Relaxed structures from a DFT study of these cases:
- a 2-atom Al cluster on TiN(111), with a full layer of F in the places of the next N
- a single Al adatom on TiN(111), with a full layer of F in the places of the next N
- a 3-atom Al cluster on TiN(111), with a full layer of F in the places of the next N
- a 4-atom Al cluster on TiN(111), with a full layer of F in the places of the next N
- a 5-atom Al cluster on TiN(111), with a full layer of F in the places of the next N
- a 6-atom Al cluster on TiN(111), with a full layer of F in the places of the next N

They can include metastable forms and reference structures, such as a clean host or a free molecule. Learned potentials proposed many of the starting structures, and made any amorphous part.

A slab (Al3F12N36O12Ti48, net moment 1.1 μB), relaxed in RPBE with the first 48 atoms held:
111
Lattice="10.3475 0 0 -5.1737 8.9612 0 0 0 27.9" pbc="T T F"
O 1.725 0 2
O 6.898 0 2
O -0.862 1.494 2
O 4.311 1.494 2
O 1.725 2.987 2
O 6.898 2.987 2
O -0.862 4.481 2
O 4.311 4.481 2
O -3.449 5.974 2
O 1.725 5.974 2
O -0.862 7.468 2
O 4.311 7.468 2
Ti 3.449 0 2.95
Ti 8.623 0 2.95
Ti 0.862 1.494 2.95
Ti 6.036 1.494 2.95
Ti -1.725 2.987 2.95
Ti 3.449 2.987 2.95
Ti 0.862 4.481 2.95
Ti 6.036 4.481 2.95
Ti -1.725 5.974 2.95
Ti 3.449 5.974 2.95
Ti -4.312 7.468 2.95
Ti 0.862 7.468 2.95
N 0 0 4.17
N 5.174 0 4.17
N 2.587 1.494 4.17
N 7.761 1.494 4.17
N 0 2.987 4.17
N 5.174 2.987 4.17
N -2.587 4.481 4.17
N 2.587 4.481 4.17
N 0 5.974 4.17
N 5.174 5.974 4.17
N -2.587 7.468 4.17
N 2.587 7.468 4.17
Ti 1.725 0 5.389
Ti 6.898 0 5.389
Ti -0.862 1.494 5.389
Ti 4.311 1.494 5.389
Ti 1.725 2.987 5.389
Ti 6.898 2.987 5.389
Ti -0.862 4.481 5.389
Ti 4.311 4.481 5.389
Ti -3.449 5.974 5.389
Ti 1.725 5.974 5.389
Ti -0.862 7.468 5.389
Ti 4.311 7.468 5.389
N 3.449 0 6.658
N 8.622 0.001 6.66
N 0.863 1.494 6.66
N 6.037 1.493 6.66
N -1.724 2.987 6.658
N 3.449 2.987 6.66
N 0.863 4.48 6.659
N 6.036 4.481 6.66
N -1.726 5.974 6.66
N 3.449 5.974 6.658
N -4.311 7.467 6.659
N 0.863 7.468 6.66
Ti 0 0 7.924
Ti 5.171 0.001 7.925
Ti 2.589 1.492 7.924
Ti 7.762 1.496 7.925
Ti -0.003 2.988 7.926
Ti 5.174 2.986 7.925
Ti -2.586 4.478 7.925
Ti 2.588 4.483 7.924
Ti 0 5.973 7.923
Ti 5.171 5.974 7.924
Ti -2.586 7.47 7.926
Ti 2.589 7.466 7.925
N 1.726 0 9.157
N 6.899 0.001 9.167
N -0.863 1.497 9.16
N 4.312 1.492 9.156
N 1.725 2.988 9.167
N 6.9 2.986 9.158
N -0.863 4.479 9.155
N 4.312 4.482 9.159
N -3.45 5.974 9.168
N 1.726 5.973 9.156
N -0.864 7.469 9.159
N 4.31 7.467 9.155
Ti 3.449 0.003 10.269
Ti 8.633 -0.001 10.27
Ti 0.86 1.486 10.269
Ti 6.032 1.501 10.269
Ti -1.726 2.99 10.271
Ti 3.458 2.984 10.268
Ti 0.856 4.49 10.268
Ti 6.034 4.472 10.271
Ti -1.716 5.97 10.268
Ti 3.45 5.976 10.266
Ti 0.859 7.459 10.267
Ti 6.028 7.476 10.268
F 0.004 0.003 11.598
F 2.585 1.5 11.578
F 7.761 1.492 11.579
F 0.002 2.987 11.578
F 5.172 2.983 11.598
F -2.587 4.485 11.587
F 2.586 4.482 11.574
F 0 5.977 11.593
F 5.173 5.972 11.576
F -2.592 7.46 11.565
F 2.589 7.468 11.576
F 0.007 8.957 11.572
Al 2.077 0.385 15.492
Al 4.56 0.948 15.479
Al -1.36 7.483 15.56

A slab (Al3F12N36O12Ti48, net moment 1 μB), relaxed in PBEsol with the first 48 atoms held:
111
Lattice="10.3475 0 0 -5.1737 8.9612 0 0 0 27.9" pbc="T T F"
O 1.725 0 2
O 6.898 0 2
O -0.862 1.494 2
O 4.311 1.494 2
O 1.725 2.987 2
O 6.898 2.987 2
O -0.862 4.481 2
O 4.311 4.481 2
O -3.449 5.974 2
O 1.725 5.974 2
O -0.862 7.468 2
O 4.311 7.468 2
Ti 3.449 0 2.95
Ti 8.623 0 2.95
Ti 0.862 1.494 2.95
Ti 6.036 1.494 2.95
Ti -1.725 2.987 2.95
Ti 3.449 2.987 2.95
Ti 0.862 4.481 2.95
Ti 6.036 4.481 2.95
Ti -1.725 5.974 2.95
Ti 3.449 5.974 2.95
Ti -4.312 7.468 2.95
Ti 0.862 7.468 2.95
N 0 0 4.17
N 5.174 0 4.17
N 2.587 1.494 4.17
N 7.761 1.494 4.17
N 0 2.987 4.17
N 5.174 2.987 4.17
N -2.587 4.481 4.17
N 2.587 4.481 4.17
N 0 5.974 4.17
N 5.174 5.974 4.17
N -2.587 7.468 4.17
N 2.587 7.468 4.17
Ti 1.725 0 5.389
Ti 6.898 0 5.389
Ti -0.862 1.494 5.389
Ti 4.311 1.494 5.389
Ti 1.725 2.987 5.389
Ti 6.898 2.987 5.389
Ti -0.862 4.481 5.389
Ti 4.311 4.481 5.389
Ti -3.449 5.974 5.389
Ti 1.725 5.974 5.389
Ti -0.862 7.468 5.389
Ti 4.311 7.468 5.389
N 3.449 0 6.612
N 8.623 0 6.613
N 0.863 1.494 6.613
N 6.036 1.493 6.612
N -1.724 2.987 6.611
N 3.449 2.987 6.613
N 0.862 4.481 6.612
N 6.036 4.481 6.613
N -1.725 5.975 6.613
N 3.449 5.974 6.611
N -4.31 7.468 6.613
N 0.862 7.469 6.613
Ti 0.001 0 7.85
Ti 7.762 1.496 7.848
Ti -0.002 2.988 7.849
Ti -2.586 4.479 7.849
Ti 2.587 4.483 7.849
Ti 0 5.974 7.849
Ti 5.172 5.975 7.848
Ti 2.588 7.466 7.849
Ti 5.17 0.001 7.851
Ti 2.589 1.491 7.851
Ti 5.173 2.986 7.85
Ti -2.586 7.471 7.852
N -0.864 1.495 9.049
N 6.9 2.988 9.047
N -0.863 4.479 9.047
N 4.311 4.482 9.049
N 1.726 5.973 9.048
N 4.311 7.467 9.047
N 1.728 0 9.052
N 6.898 0 9.056
N 4.31 1.491 9.051
N 1.725 2.987 9.055
N -3.449 5.975 9.056
N -0.864 7.47 9.053
Ti 3.449 0.002 10.136
Ti 0.86 1.488 10.124
Ti 6.033 1.501 10.123
Ti -1.726 2.989 10.123
Ti 3.456 2.986 10.124
Ti 0.858 4.487 10.123
Ti 6.034 4.475 10.123
Ti -1.717 5.971 10.124
Ti 3.45 5.976 10.122
Ti 0.86 7.46 10.124
Ti 6.03 7.473 10.125
Ti 3.456 8.96 10.124
F 5.193 0.002 11.377
F 10.345 0.001 11.393
F 2.578 1.509 11.381
F 7.759 1.493 11.381
F 0 2.988 11.38
F 5.175 2.989 11.392
F 2.586 4.481 11.377
F 7.759 4.481 11.382
F 0.001 5.971 11.393
F 5.173 5.973 11.38
F -2.596 7.454 11.375
F 2.588 7.468 11.381
Al 4.627 0.841 14.744
Al 2.165 0.358 14.839
Al -1.358 7.432 14.891

A slab (Al3F12N36O12Ti48), relaxed in RPBE with the first 48 atoms held:
111
Lattice="10.3475 0 0 -5.1737 8.9612 0 0 0 27.9" pbc="T T F"
O 1.725 0 2
O 6.898 0 2
O -0.862 1.494 2
O 4.311 1.494 2
O 1.725 2.987 2
O 6.898 2.987 2
O -0.862 4.481 2
O 4.311 4.481 2
O -3.449 5.974 2
O 1.725 5.974 2
O -0.862 7.468 2
O 4.311 7.468 2
Ti 3.449 0 2.95
Ti 8.623 0 2.95
Ti 0.862 1.494 2.95
Ti 6.036 1.494 2.95
Ti -1.725 2.987 2.95
Ti 3.449 2.987 2.95
Ti 0.862 4.481 2.95
Ti 6.036 4.481 2.95
Ti -1.725 5.974 2.95
Ti 3.449 5.974 2.95
Ti -4.312 7.468 2.95
Ti 0.862 7.468 2.95
N 0 0 4.17
N 5.174 0 4.17
N 2.587 1.494 4.17
N 7.761 1.494 4.17
N 0 2.987 4.17
N 5.174 2.987 4.17
N -2.587 4.481 4.17
N 2.587 4.481 4.17
N 0 5.974 4.17
N 5.174 5.974 4.17
N -2.587 7.468 4.17
N 2.587 7.468 4.17
Ti 1.725 0 5.389
Ti 6.898 0 5.389
Ti -0.862 1.494 5.389
Ti 4.311 1.494 5.389
Ti 1.725 2.987 5.389
Ti 6.898 2.987 5.389
Ti -0.862 4.481 5.389
Ti 4.311 4.481 5.389
Ti -3.449 5.974 5.389
Ti 1.725 5.974 5.389
Ti -0.862 7.468 5.389
Ti 4.311 7.468 5.389
N 8.623 0.005 6.661
N 0.863 1.494 6.666
N 6.041 1.493 6.661
N 3.449 2.99 6.657
N 8.621 2.982 6.66
N 0.863 4.479 6.658
N 6.037 4.483 6.663
N -1.726 5.975 6.659
N 3.449 5.973 6.655
N -4.31 7.471 6.66
N 0.861 7.467 6.664
N -1.722 8.96 6.657
Ti 0.003 0 7.929
Ti 5.178 0.006 7.927
Ti 2.597 1.491 7.918
Ti 7.76 1.491 7.937
Ti -0.007 2.991 7.922
Ti 5.175 2.984 7.914
Ti -2.58 4.472 7.925
Ti 2.579 4.481 7.922
Ti -0.003 5.963 7.917
Ti 5.174 5.986 7.916
Ti -2.584 7.472 7.917
Ti 2.592 7.47 7.915
N 4.308 1.492 9.114
N -0.861 4.484 9.115
N 4.306 7.461 9.105
N 6.902 0.012 9.196
N 9.46 1.465 9.214
N 1.726 2.997 9.173
N 6.909 2.98 9.179
N 4.299 4.497 9.165
N -3.442 5.987 9.178
N 1.729 5.966 9.156
N -0.845 7.472 9.184
N -3.451 8.951 9.167
Ti 3.445 0.037 10.268
Ti 0.876 1.497 10.266
Ti 5.967 1.517 10.257
Ti 3.472 2.959 10.268
Ti -1.688 3.05 10.269
Ti 0.826 4.495 10.277
Ti 6.038 4.479 10.266
Ti -1.698 5.948 10.272
Ti 3.464 5.995 10.269
Ti 0.883 7.454 10.279
Ti 5.98 7.47 10.28
Ti 3.462 8.851 10.31
F 2.591 4.513 11.548
F -2.587 7.469 11.535
F 0.015 0.036 11.615
F 5.195 0.005 11.599
F 2.583 1.504 11.599
F 0.003 2.983 11.598
F 5.175 3.003 11.603
F -2.591 4.486 11.602
F 0.034 6.008 11.618
F 5.159 5.963 11.601
F 7.73 1.535 11.816
F 2.651 8.066 12.309
Al 7.662 0.485 13.481
Al 7.457 2.228 15.458
Al 2.367 8.757 16.027

A slab (Al3F12N36O12Ti48), relaxed in PBEsol with the first 48 atoms held:
111
Lattice="10.3475 0 0 -5.1737 8.9612 0 0 0 27.9" pbc="T T F"
O 1.725 0 2
O 6.898 0 2
O -0.862 1.494 2
O 4.311 1.494 2
O 1.725 2.987 2
O 6.898 2.987 2
O -0.862 4.481 2
O 4.311 4.481 2
O -3.449 5.974 2
O 1.725 5.974 2
O -0.862 7.468 2
O 4.311 7.468 2
Ti 3.449 0 2.95
Ti 8.623 0 2.95
Ti 0.862 1.494 2.95
Ti 6.036 1.494 2.95
Ti -1.725 2.987 2.95
Ti 3.449 2.987 2.95
Ti 0.862 4.481 2.95
Ti 6.036 4.481 2.95
Ti -1.725 5.974 2.95
Ti 3.449 5.974 2.95
Ti -4.312 7.468 2.95
Ti 0.862 7.468 2.95
N 0 0 4.17
N 5.174 0 4.17
N 2.587 1.494 4.17
N 7.761 1.494 4.17
N 0 2.987 4.17
N 5.174 2.987 4.17
N -2.587 4.481 4.17
N 2.587 4.481 4.17
N 0 5.974 4.17
N 5.174 5.974 4.17
N -2.587 7.468 4.17
N 2.587 7.468 4.17
Ti 1.725 0 5.389
Ti 6.898 0 5.389
Ti -0.862 1.494 5.389
Ti 4.311 1.494 5.389
Ti 1.725 2.987 5.389
Ti 6.898 2.987 5.389
Ti -0.862 4.481 5.389
Ti 4.311 4.481 5.389
Ti -3.449 5.974 5.389
Ti 1.725 5.974 5.389
Ti -0.862 7.468 5.389
Ti 4.311 7.468 5.389
N 3.452 0 6.612
N 8.623 0.002 6.614
N 0.863 1.494 6.614
N 6.037 1.494 6.613
N 3.448 2.988 6.612
N 8.621 2.985 6.613
N 0.859 4.48 6.613
N 6.037 4.484 6.611
N -1.722 5.974 6.615
N 3.449 5.974 6.609
N -4.309 7.47 6.612
N 0.86 7.465 6.614
Ti 0.005 0.001 7.848
Ti 2.589 1.49 7.85
Ti -0.005 2.981 7.849
Ti 5.175 2.995 7.844
Ti 2.579 4.481 7.84
Ti 7.76 4.476 7.847
Ti 5.175 5.985 7.844
Ti -2.582 7.47 7.847
Ti 2.582 7.469 7.838
Ti 0.006 8.96 7.849
Ti 7.757 1.491 7.854
Ti 0.003 5.968 7.856
N 1.719 -0.001 9.045
N 4.308 1.491 9.042
N -0.861 4.481 9.047
N 4.307 4.49 9.044
N 4.31 7.459 9.043
N 6.898 0.006 9.069
N 9.469 1.479 9.078
N 1.721 2.988 9.055
N 6.905 2.988 9.053
N -3.447 5.976 9.056
N 1.729 5.976 9.05
N -0.84 7.472 9.07
Ti 3.426 0.004 10.125
Ti 0.864 1.491 10.128
Ti 5.999 1.515 10.103
Ti -1.71 3.028 10.121
Ti 3.451 2.988 10.123
Ti 0.865 4.487 10.13
Ti 6.036 4.476 10.123
Ti 3.46 5.944 10.108
Ti -1.721 5.978 10.129
Ti -4.312 7.473 10.129
Ti 0.88 7.467 10.145
Ti 3.463 8.913 10.117
F 5.181 0.024 11.403
F 10.323 0.004 11.404
F 2.584 1.501 11.386
F -0.007 2.988 11.39
F 5.173 2.994 11.392
F 2.592 4.498 11.393
F 7.758 4.479 11.399
F 0.011 5.987 11.402
F 5.156 5.979 11.386
F -2.59 7.467 11.387
F 7.687 1.457 11.628
F 2.445 7.957 11.87
Al 7.411 0.309 13.151
Al 7.184 1.84 15.211
Al 2.052 8.404 15.565

A slab (Al4F12N36O12Ti48, net moment 2 μB), relaxed in r2SCAN+rVV10 with the first 48 atoms held:
112
Lattice="10.3475 0 0 -5.1737 8.9612 0 0 0 27.9" pbc="T T F"
O 1.725 0 2
O 6.898 0 2
O -0.862 1.494 2
O 4.311 1.494 2
O 1.725 2.987 2
O 6.898 2.987 2
O -0.862 4.481 2
O 4.311 4.481 2
O -3.449 5.974 2
O 1.725 5.974 2
O -0.862 7.468 2
O 4.311 7.468 2
Ti 3.449 0 2.95
Ti 8.623 0 2.95
Ti 0.862 1.494 2.95
Ti 6.036 1.494 2.95
Ti -1.725 2.987 2.95
Ti 3.449 2.987 2.95
Ti 0.862 4.481 2.95
Ti 6.036 4.481 2.95
Ti -1.725 5.974 2.95
Ti 3.449 5.974 2.95
Ti -4.312 7.468 2.95
Ti 0.862 7.468 2.95
N 0 0 4.17
N 5.174 0 4.17
N 2.587 1.494 4.17
N 7.761 1.494 4.17
N 0 2.987 4.17
N 5.174 2.987 4.17
N -2.587 4.481 4.17
N 2.587 4.481 4.17
N 0 5.974 4.17
N 5.174 5.974 4.17
N -2.587 7.468 4.17
N 2.587 7.468 4.17
Ti 1.725 0 5.389
Ti 6.898 0 5.389
Ti -0.862 1.494 5.389
Ti 4.311 1.494 5.389
Ti 1.725 2.987 5.389
Ti 6.898 2.987 5.389
Ti -0.862 4.481 5.389
Ti 4.311 4.481 5.389
Ti -3.449 5.974 5.389
Ti 1.725 5.974 5.389
Ti -0.862 7.468 5.389
Ti 4.311 7.468 5.389
N 3.45 0 6.626
N 8.624 0.001 6.625
N 0.862 1.493 6.624
N 6.036 1.494 6.623
N -1.724 2.987 6.626
N 3.45 2.988 6.625
N 0.862 4.481 6.623
N 6.035 4.481 6.624
N -1.724 5.975 6.625
N 3.45 5.974 6.626
N -4.312 7.468 6.623
N 0.861 7.468 6.624
Ti 5.177 0.002 7.876
Ti 2.586 1.495 7.874
Ti 7.757 1.493 7.873
Ti 0.003 2.99 7.871
Ti 5.175 2.985 7.87
Ti -2.588 4.482 7.876
Ti 2.584 4.48 7.876
Ti 0.001 5.973 7.873
Ti 5.177 5.977 7.875
Ti -2.59 7.467 7.872
Ti 2.586 7.469 7.872
Ti -5.172 8.959 7.877
N 6.895 0.002 9.074
N -0.861 1.492 9.088
N 4.315 1.496 9.082
N 1.725 2.991 9.073
N 6.898 2.984 9.079
N -0.86 4.481 9.082
N 4.313 4.481 9.088
N -3.45 5.976 9.077
N 1.721 5.973 9.08
N -0.862 7.467 9.089
N 4.315 7.469 9.084
N -3.452 8.96 9.082
Ti 3.444 0.007 10.168
Ti 0.876 1.504 10.166
Ti 6.041 1.491 10.17
Ti -1.728 2.991 10.168
Ti 3.442 2.982 10.169
Ti 0.865 4.475 10.17
Ti 6.047 4.481 10.166
Ti -1.733 5.969 10.169
Ti 3.441 5.982 10.169
Ti -4.305 7.463 10.175
Ti 0.873 7.471 10.17
Ti 3.434 8.955 10.169
F -0.007 0.017 11.396
F 5.171 -0.001 11.418
F 2.591 1.496 11.433
F 7.764 1.497 11.425
F -0.003 2.985 11.425
F 5.174 2.99 11.416
F 2.589 4.481 11.422
F 7.762 4.476 11.435
F -0.001 5.975 11.412
F 5.167 5.958 11.41
F -2.571 7.469 11.421
F 2.584 7.466 11.435
Al 0.105 0.742 14.724
Al 6.072 5.548 14.734
Al 4.291 7.362 14.846
Al -3.28 7.891 14.763

A slab (Al4F12N36O12Ti48, net moment 2 μB), relaxed in r2SCAN+rVV10 with the first 48 atoms held:
112
Lattice="10.3475 0 0 -5.1737 8.9612 0 0 0 27.9" pbc="T T F"
O 1.725 0 2
O 6.898 0 2
O -0.862 1.494 2
O 4.311 1.494 2
O 1.725 2.987 2
O 6.898 2.987 2
O -0.862 4.481 2
O 4.311 4.481 2
O -3.449 5.974 2
O 1.725 5.974 2
O -0.862 7.468 2
O 4.311 7.468 2
Ti 3.449 0 2.95
Ti 8.623 0 2.95
Ti 0.862 1.494 2.95
Ti 6.036 1.494 2.95
Ti -1.725 2.987 2.95
Ti 3.449 2.987 2.95
Ti 0.862 4.481 2.95
Ti 6.036 4.481 2.95
Ti -1.725 5.974 2.95
Ti 3.449 5.974 2.95
Ti -4.312 7.468 2.95
Ti 0.862 7.468 2.95
N 0 0 4.17
N 5.174 0 4.17
N 2.587 1.494 4.17
N 7.761 1.494 4.17
N 0 2.987 4.17
N 5.174 2.987 4.17
N -2.587 4.481 4.17
N 2.587 4.481 4.17
N 0 5.974 4.17
N 5.174 5.974 4.17
N -2.587 7.468 4.17
N 2.587 7.468 4.17
Ti 1.725 0 5.389
Ti 6.898 0 5.389
Ti -0.862 1.494 5.389
Ti 4.311 1.494 5.389
Ti 1.725 2.987 5.389
Ti 6.898 2.987 5.389
Ti -0.862 4.481 5.389
Ti 4.311 4.481 5.389
Ti -3.449 5.974 5.389
Ti 1.725 5.974 5.389
Ti -0.862 7.468 5.389
Ti 4.311 7.468 5.389
N 3.449 -0.001 6.623
N 8.622 0.001 6.624
N 0.863 1.494 6.627
N 6.036 1.493 6.623
N -1.724 2.986 6.623
N 3.449 2.988 6.625
N 0.863 4.48 6.624
N 6.036 4.481 6.626
N -1.725 5.975 6.625
N 3.449 5.974 6.623
N -4.31 7.467 6.623
N 0.862 7.468 6.626
Ti 5.171 0.004 7.874
Ti 2.59 1.491 7.875
Ti 7.76 1.496 7.872
Ti -0.003 2.99 7.875
Ti 5.173 2.984 7.875
Ti -2.583 4.478 7.873
Ti 2.586 4.483 7.873
Ti 0 5.971 7.873
Ti 5.171 5.977 7.873
Ti -2.587 7.47 7.875
Ti 2.59 7.466 7.874
Ti 5.173 8.958 7.874
N 6.897 0.003 9.088
N 4.312 1.493 9.073
N 9.482 1.495 9.086
N 1.725 2.989 9.089
N 6.901 2.986 9.08
N -0.861 4.477 9.071
N 4.309 4.484 9.086
N -3.448 5.977 9.088
N 1.727 5.971 9.08
N -0.865 7.469 9.087
N 4.31 7.466 9.07
N -3.446 8.958 9.082
Ti 3.451 0.013 10.173
Ti 0.863 1.486 10.169
Ti 6.025 1.503 10.168
Ti -1.724 2.998 10.171
Ti 3.459 2.978 10.169
Ti 0.851 4.488 10.171
Ti 6.038 4.475 10.17
Ti -1.713 5.958 10.169
Ti 3.45 5.986 10.17
Ti 0.864 7.458 10.167
Ti 6.02 7.474 10.168
Ti 3.457 8.95 10.168
F 10.34 0.003 11.436
F 2.582 1.506 11.424
F 7.76 1.49 11.41
F 0.002 2.983 11.419
F 5.176 2.991 11.433
F 2.588 4.481 11.407
F 7.757 4.481 11.429
F 0.004 5.977 11.434
F 5.174 5.972 11.424
F -2.59 7.455 11.386
F 2.583 7.471 11.432
F 0.015 8.96 11.422
Al -4.406 7.969 14.709
Al -0.25 8.719 14.664
Al 2.596 0.774 14.76
Al -2.077 6.955 14.813

A slab (Al4F12N36O12Ti48, net moment 0.4 μB), relaxed in r2SCAN+rVV10 with the first 48 atoms held:
112
Lattice="10.3475 0 0 -5.1737 8.9612 0 0 0 27.9" pbc="T T F"
O 1.725 0 2
O 6.898 0 2
O -0.862 1.494 2
O 4.311 1.494 2
O 1.725 2.987 2
O 6.898 2.987 2
O -0.862 4.481 2
O 4.311 4.481 2
O -3.449 5.974 2
O 1.725 5.974 2
O -0.862 7.468 2
O 4.311 7.468 2
Ti 3.449 0 2.95
Ti 8.623 0 2.95
Ti 0.862 1.494 2.95
Ti 6.036 1.494 2.95
Ti -1.725 2.987 2.95
Ti 3.449 2.987 2.95
Ti 0.862 4.481 2.95
Ti 6.036 4.481 2.95
Ti -1.725 5.974 2.95
Ti 3.449 5.974 2.95
Ti -4.312 7.468 2.95
Ti 0.862 7.468 2.95
N 0 0 4.17
N 5.174 0 4.17
N 2.587 1.494 4.17
N 7.761 1.494 4.17
N 0 2.987 4.17
N 5.174 2.987 4.17
N -2.587 4.481 4.17
N 2.587 4.481 4.17
N 0 5.974 4.17
N 5.174 5.974 4.17
N -2.587 7.468 4.17
N 2.587 7.468 4.17
Ti 1.725 0 5.389
Ti 6.898 0 5.389
Ti -0.862 1.494 5.389
Ti 4.311 1.494 5.389
Ti 1.725 2.987 5.389
Ti 6.898 2.987 5.389
Ti -0.862 4.481 5.389
Ti 4.311 4.481 5.389
Ti -3.449 5.974 5.389
Ti 1.725 5.974 5.389
Ti -0.862 7.468 5.389
Ti 4.311 7.468 5.389
N 8.619 0.002 6.624
N 0.863 1.495 6.631
N 6.04 1.495 6.624
N 3.448 2.987 6.625
N 8.622 2.985 6.622
N 0.863 4.48 6.624
N 6.035 4.481 6.631
N -1.725 5.978 6.624
N 3.449 5.973 6.623
N -4.308 7.465 6.624
N 0.863 7.467 6.631
N -1.726 8.959 6.622
Ti 5.168 0.009 7.859
Ti 2.596 1.488 7.88
Ti 7.765 1.498 7.878
Ti -0.009 2.992 7.88
Ti 5.169 2.98 7.88
Ti -2.577 4.48 7.859
Ti 2.587 4.482 7.857
Ti -0.003 5.967 7.88
Ti 5.165 5.98 7.88
Ti -2.586 7.473 7.879
Ti 2.596 7.463 7.88
Ti 5.168 8.952 7.851
N 4.31 1.494 9.047
N -0.861 4.479 9.048
N 4.31 7.464 9.048
N 6.915 0.005 9.1
N 9.475 1.5 9.092
N 1.723 2.985 9.101
N 6.901 2.979 9.091
N 4.303 4.481 9.092
N -3.453 5.992 9.101
N 1.729 5.967 9.091
N -0.871 7.466 9.092
N -3.439 8.955 9.092
Ti 3.484 0.03 10.175
Ti 0.857 1.484 10.163
Ti 5.99 1.49 10.174
Ti -1.717 3.032 10.175
Ti 3.475 2.963 10.174
Ti 0.829 4.492 10.174
Ti 6.042 4.471 10.171
Ti -1.704 5.932 10.174
Ti 3.461 5.997 10.173
Ti 0.853 7.467 10.171
Ti 5.998 7.482 10.172
Ti 3.48 8.936 10.17
F 2.559 1.488 11.437
F 7.764 1.488 11.376
F 0.01 2.964 11.433
F 5.182 2.995 11.446
F 2.586 4.479 11.388
F 0.003 5.985 11.446
F 5.182 5.975 11.434
F -2.591 7.47 11.377
F 2.586 7.48 11.436
F 0.01 8.951 11.449
F 7.746 4.484 11.452
F 0.01 0.022 11.719
Al 5.167 8.958 13.596
Al -3.603 7.501 14.943
Al 8.681 1.326 14.975
Al 5.11 8.86 16.286

A slab (Al4F12N36O12Ti48, net moment 0.4 μB), relaxed in r2SCAN+rVV10 with the first 48 atoms held:
112
Lattice="10.3475 0 0 -5.1737 8.9612 0 0 0 27.9" pbc="T T F"
O 1.725 0 2
O 6.898 0 2
O -0.862 1.494 2
O 4.311 1.494 2
O 1.725 2.987 2
O 6.898 2.987 2
O -0.862 4.481 2
O 4.311 4.481 2
O -3.449 5.974 2
O 1.725 5.974 2
O -0.862 7.468 2
O 4.311 7.468 2
Ti 3.449 0 2.95
Ti 8.623 0 2.95
Ti 0.862 1.494 2.95
Ti 6.036 1.494 2.95
Ti -1.725 2.987 2.95
Ti 3.449 2.987 2.95
Ti 0.862 4.481 2.95
Ti 6.036 4.481 2.95
Ti -1.725 5.974 2.95
Ti 3.449 5.974 2.95
Ti -4.312 7.468 2.95
Ti 0.862 7.468 2.95
N 0 0 4.17
N 5.174 0 4.17
N 2.587 1.494 4.17
N 7.761 1.494 4.17
N 0 2.987 4.17
N 5.174 2.987 4.17
N -2.587 4.481 4.17
N 2.587 4.481 4.17
N 0 5.974 4.17
N 5.174 5.974 4.17
N -2.587 7.468 4.17
N 2.587 7.468 4.17
Ti 1.725 0 5.389
Ti 6.898 0 5.389
Ti -0.862 1.494 5.389
Ti 4.311 1.494 5.389
Ti 1.725 2.987 5.389
Ti 6.898 2.987 5.389
Ti -0.862 4.481 5.389
Ti 4.311 4.481 5.389
Ti -3.449 5.974 5.389
Ti 1.725 5.974 5.389
Ti -0.862 7.468 5.389
Ti 4.311 7.468 5.389
N 3.449 0.001 6.626
N 8.625 0.001 6.622
N 0.864 1.494 6.625
N 6.037 1.496 6.625
N -1.725 2.987 6.626
N 3.45 2.99 6.622
N 0.862 4.483 6.624
N 6.036 4.48 6.625
N -1.724 5.974 6.622
N 3.449 5.976 6.626
N -4.31 7.469 6.624
N 0.863 7.467 6.625
Ti -0.001 0.001 7.87
Ti 5.176 0.002 7.866
Ti 2.592 1.502 7.873
Ti 7.763 1.486 7.873
Ti 0.002 2.988 7.872
Ti 5.167 2.986 7.874
Ti -2.587 4.484 7.87
Ti 2.587 4.479 7.87
Ti -0.008 5.978 7.873
Ti 5.176 5.975 7.872
Ti -2.581 7.461 7.873
Ti 2.589 7.478 7.873
N 1.729 0 9.094
N 6.902 0.001 9.078
N 4.311 1.499 9.086
N 9.485 1.491 9.081
N 1.727 2.987 9.071
N 6.894 2.983 9.096
N -0.861 4.486 9.08
N 4.312 4.478 9.081
N -3.446 5.976 9.071
N 1.72 5.98 9.095
N -0.863 7.464 9.085
N 4.311 7.472 9.079
Ti 3.446 0.001 10.159
Ti 8.622 0 10.17
Ti 0.856 1.514 10.172
Ti 6.042 1.492 10.163
Ti -1.706 2.991 10.171
Ti 3.438 2.992 10.17
Ti 0.861 4.458 10.171
Ti 6.034 4.506 10.171
Ti -1.734 5.97 10.171
Ti 3.467 5.973 10.171
Ti 6.027 7.448 10.171
Ti 0.867 7.472 10.16
F 0.006 0.001 11.409
F 2.599 1.481 11.425
F 7.758 1.497 11.419
F -0.002 2.99 11.446
F 5.176 2.986 11.407
F 2.586 4.488 11.421
F 7.76 4.476 11.425
F 0.009 5.981 11.408
F 5.173 5.976 11.447
F -2.584 7.482 11.419
F 2.574 7.47 11.425
F 5.171 0.002 11.681
Al 5.174 0.009 13.569
Al 6.204 1.89 14.921
Al -1.016 7.1 14.947
Al 5.186 0.021 16.261
